DFT results

Al(IO$_{3}$)$_{3}$(11$\bar{2}$0) surface (#173), O termination above IO, half a plane of O, O, 2 I, half a plane of O, O, O and O, from the bulk band edges by DFT-r2SCAN => IP 8.52 eV
C15 ThRu$_{2}$(100) surface, 2 Ru termination above Th by DFT-r2SCAN => workfunction 4.02 eV
hexagonal BN, complex formed by Mg on the B site and a B-site vacancy by PBE0 (remark: Mg_B–v_B(-4) may not be converged; Mg_B–v_B can rearrange into a lower defect; v_B(-3) may not be converged; v_B can rearrange into a lower defect) => binding energy of the complex ($\mathrm{Mg_{B}}$ (q = -1) + $\mathrm{V_{B}}$ (q = -3) → ($\mathrm{Mg_{B}}$–$\mathrm{V_{B}}$) (q = -4), isolated defects minus complex) 0.24 eV
Ca$_{7}$NbSi$_{4}$O$_{17}$F (#7), Ca-site vacancy, Wyckoff position 2a (0, 0.12, 0) by DD-RSH-CAM => trap level E$_{t}$ − E$_{v}$ (-/2-) 3.05 eV, trap depth E$_{c}$ − E$_{t}$ (-/2-) 4.82 eV
Y$_{2}$Mo$_{4}$O$_{15}$ (#14), Mg on the Y site by DFT-HSE06 (remark: further charges may be stable) => trap level E$_{t}$ − E$_{v}$ (+/-) 1.15 eV, trap depth E$_{c}$ − E$_{t}$ (+/-) 3.65 eV
Hf$_{4}$NbC$_{5}$(10$\bar{1}$1) surface (#166), half a plane of C termination above Hf, C, Hf, C and Nb by DFT-r2SCAN => mean of the two principal surface stresses (tension positive) -0.8 N/m
celestine (SrSO4) (Pnma), (001) surface, ending in O over O and Sr, from the bulk band edges by DFT-HSE06 => IP 8.68 eV
ZnMoTeO6 (P21212), Ho on Te's site by DFT-HSE06 (remark: 4f levels left out) => trap level E$_{t}$ − E$_{v}$ (+/-) 1.37 eV, trap depth E$_{c}$ − E$_{t}$ (+/-) 2.76 eV
Ni$_{3}$In (#194), dilute solid solution of tantalum by DFT-r2SCAN (remark: it replaces In) => ΔH$_{sol}$ at saturation -0.05 eV, ΔV -3.9 Å³ per solute atom
NiGa$_{2}$S$_{4}$ (#164) by r2SCAN+rVV10 => area-normalized exfoliation energy 16.3 meV/Å², E$_{exfol}$/atom 26 meV/atom, single-layer ionization energy (IE) 4.85 eV, monolayer electron affinity 3.66 eV, monolayer thickness between outermost atomic centers 8.84 Å
BaMg$_{4}$Sn$_{2}$(100) surface (#136), Sn termination above Mg by DFT-r2SCAN => outward displacement of the outermost Sn atoms relative to the slab centre -0.21 Å
Cu$_{2}$CdSiSe$_{4}$ (#31), antisite Si on the Cu sublattice, growth conditions giving the lowest defect formation energy by r2SCAN with HSE06 band edges (remark: further charges may be stable) => defect formation energy at the valence band maximum (q = +3) 1.19 eV, defect formation energy at the valence band maximum (q = +2) 1.54 eV, defect formation energy at the valence band maximum (q = +1) 1.75 eV, defect formation energy at the valence band maximum (q = 0) 3.20 eV, defect formation energy at the valence band maximum (q = -1) 4.83 eV
AgScSe2 (P-3m1), Ni on Sc's site, in the growth that favours it most by r2SCAN with HSE06 band edges => midgap formation energy 0.46 eV
LuCo$_{2}$Ge$_{2}$(103) surface (#139), Co termination above Ge by DFT-r2SCAN => γ$_{surf}$ 1.28 J m⁻²
La$_{2}$MnPt$_{3}$Si$_{4}$(112) surface (#115), Pt termination above Si by DFT-r2SCAN => workfunction 3.88 eV
KY$_{2}$CuS$_{4}$(100) surface (#63), KY$_{2}$CuS$_{4}$ termination above KY$_{2}$CuS$_{4}$, from the bulk band edges by DFT-HSE06 => CBM depth below vacuum 3.09 eV
beta-La$_{2}$WO$_{6}$, O-site vacancy, 4a site, fractional coordinates 0.17, 0.3, 0.25, growth limit where the defect forms most readily by r2SCAN with HSE06 band edges (remark: further charges may be stable) => defect formation energy at the valence band maximum (q = +2) -6.00 eV, defect formation energy at the valence band maximum (q = +1) -2.09 eV, defect formation energy at the valence band maximum (q = 0) 1.96 eV
delta-MoN (P63mc), (10-11) surface, ending in N over N and 4 Mo and, on the other side, ending in 2 N over 4 Mo by DFT-r2SCAN => mean surface energy γ 2.33 J m⁻², half the trace of the mean surface stress tensor (tensile positive) 3.6 N/m
Nb2O3 (C2/c), (110) surface, ending in O over O and Nb by DFT-r2SCAN => mean of the two principal surface stresses (tension positive) -0.3 N/m
Al2MoO6 (P42/mnm), interstitial H by DD-RSH-CAM (remark: further charges may be stable) => trap level E$_{t}$ − E$_{v}$ (+/0) 2.33 eV, trap depth E$_{c}$ − E$_{t}$ (+/0) 0.71 eV
BaPtF$_{6}$ (#166) by DFT-r2SCAN => minimum Pt–F interatomic distance 1.94 Å, minimum Ba–F interatomic distance 2.81 Å
ordered Mg$_{0.8}$Zn$_{0.2}$Se (#160), antisite Zn on the Se sublattice, Wyckoff position 3a (0, 0, 0.95) by DFT-HSE06 (remark: further charges may be stable) => trap level E$_{t}$ − E$_{v}$ (2+/0) 2.14 eV, trap depth E$_{c}$ − E$_{t}$ (2+/0) 0.91 eV
cubic SrTiO$_{3}$, La on the Ti site by DD-RSH-CAM (remark: The perfect crystal gains by a distortion that a defect or a carrier set off in another calculation, so it is probably unstable at 0 K, and these numbers are for the undistorted form) => trap level E$_{t}$ − E$_{v}$ (+/-) 1.47 eV, trap depth E$_{c}$ − E$_{t}$ (+/-) 2.79 eV
Sr4SeS3 (C2/m), Co on Sr's site, site 4i at 0.37 0 0.13, in the growth that favours it most by r2SCAN+rVV10 with HSE06 band edges (remark: further charges may be stable) => midgap formation energy 1.74 eV
Na$_{2}$PtH$_{6}$ (#225), Ag on the Na site by r2SCAN with HSE06 band edges => number of unpaired electrons in the +4 charge state 0.00, number of unpaired electrons in the +2 charge state 0.00, number of unpaired electrons in the +1 charge state 1, number of unpaired electrons in the 0 charge state 0.00
BiPaS$_{4}$ (#10) by r2SCAN+rVV10 => area-normalized exfoliation energy 15.0 meV/Å², E$_{exfol}$/atom 70 meV/atom, exfoliation energy from a more stable stacking 15.6 meV/Å²
Ce1 Ga2 Pd2 (100) surface (P4/nmm), Ce1 Ga2 Pd2-terminated, with Ce1 Ga2 Pd2 beneath by DFT-r2SCAN => mean of the two principal surface stresses (tension positive) 0.5 N/m
ZrVSi(101) surface (#129), half a plane of Zr termination above Zr by DFT-r2SCAN => workfunction 3.18 eV
Sn$_{3}$Te$_{2}$S(101) surface (#71), Sn termination above Te by r2SCAN+rVV10 => mean of the two principal surface stresses (tension positive) 0.0 N/m
C$_{20}$H$_{24}$N$_{2}$O$_{14}$Rb$_{2}$(1$\bar{1}$1) surface (#2), H (out of HO$_{2}$) termination above O (out of HO), half a plane of H, HO, H (out of HO), 2 O (out of HO$_{2}$) and H by r2SCAN+rVV10 => outward displacement of the outermost H atoms relative to the slab centre 0.21 Å
BaLa$_{2}$O$_{4}$ (#227), Pr on the La site, growth conditions giving the lowest defect formation energy by r2SCAN with HSE06 band edges => midgap formation energy 0.03 eV
rocksalt MgO, complex formed by F on the O site and N on the O site by DFT-HSE06 (remark: shallow levels aren't counted) => lower limit of the stable charge-state range 0 e